When the reaction P-O + HBr → P-Br + H-O of one molecule with one P-O bond in BPSG (Si28B6P4O75 model, Si:B:P = 14:3:2) (reacted state of one typical bond of 1.56 Å, first shell of 4 O around the attacked P and 1 P + 1 Si around the departing O, whose bond angle is 138°) is calculated with r2SCAN+rVV10 (remark: the glass is a bond-switching model), the Bader charge of the attacked P is 3.32 e, the Bader charge of the leaving O is -1.49 e, the Bader charge of the molecule's Br is -0.33 e and the Bader charge of the transferred H is 0.68 e. We ran r2SCAN+rVV10 on an adsorbed iron cluster of 2 atoms on clean AlN(10-10) (most stable structure located, not reacted with the substrate) (remark: this method missed its lab check) and found that its binding energy per atom against isolated adatoms (positive if bound) is 0.38 eV, its energy to detach one atom as an isolated adatom is 0.76 eV, its energy per atom relative to the bulk metal is 1.78 eV and its binding energy per atom against free atoms (positive if bound) is 3.10 eV. We ran HSE06 on r2SCAN+rVV10 geometries on monolayer Ga2Se2Te in the α-In2Se3 structure with atomic sequence Se–Ga–Se–Ga–Te from bottom to top (polar form with its fourfold metal at the bottom, uniform polarization reversal at fixed lattice) (remark: not checked against measurements; not at this method's own saddle) and found that its switching barrier (from the polar form) is 34.12 meV per 5-atom cell. We ran rev-vdW-DF2 on an ordered monolayer of the thiol C12H23F3S (R-SH → RS* + H*, R = 12,12,12-trifluorododecyl, H* on a surface anion) on bare rutile TiO2(110) (2.61 molecules/nm², 1 per cell) (remark: this kind of calculation missed its lab check; sensitive to the slab's thickness; such changes were mostly too negative) and found that its change in work function on coating (the step in the vacuum level, with no band bending) is -0.34 eV.